According to DD-RSH-CAM, Au on Zn's site in ZnInGaO4 (R3m) (remark: this charge state isn't settled) has a distance from the Au atom to its nearest neighbour, O (charge +3) of 1.93 Å and a displacement of the Au atom from the lattice site (charge +3) of 0.17 Å.
According to r2SCAN meta-GGA, gold at the silicon position in ZrSiO4 (I41/amd) has a distance from the Au atom to its nearest neighbour, O (charge -2) of 1.94 Å, a displacement of the Au atom from the lattice site (charge -2) of 0.73 Å, a distance from the Au atom to its nearest neighbour, O (charge -3) of 1.94 Å and a displacement of the Au atom from the lattice site (charge -3) of 0.91 Å.
At the r2SCAN meta-GGA level, interstitial gold in rock salt MgO shows a distance from the Au atom to its nearest neighbour, O (charge +3) of 1.92 Å, a distance from the Au atom to its nearest neighbour, O (charge +2) of 1.93 Å, a distance from the Au atom to its nearest neighbour, O (charge +1) of 1.95 Å, a distance from the Au atom to its nearest neighbour, O (charge 0) of 2.24 Å and a distance from the Au atom to its nearest neighbour, O (charge -1) of 2.08 Å.
According to DD-RSH-CAM, gold at the indium position in c-In2O3 (Wyckoff 8a site, 6-fold coordinated by O, mean neighbour distance 2.18 Å) (remark: this charge state isn't settled) has a distance from the Au atom to its nearest neighbour, O (charge +2) of 1.99 Å, a displacement of the Au atom from the lattice site (charge +2) of 0.01 Å, a distance from the Au atom to its nearest neighbour, O (charge +1) of 2.02 Å, a displacement of the Au atom from the lattice site (charge +1) of 0.00 Å, a distance from the Au atom to its nearest neighbour, O (charge 0) of 2.03 Å and a displacement of the Au atom from the lattice site (charge 0) of 0.00 Å.